First-principles data

Q: What does r²SCAN give for Si: the Si(001) surface with 2 Cl and 2 Ge added, structure 27b65d?
A: The energy difference ΔE with respect to the starting configuration is -0.25 eV.